## KMgBi, slab cut parallel to the (100) plane, about 7 Å thick (on the ordered crystal's own axes), with Tl for the outermost K
PBEsol results
electron affinity: 4.22 eV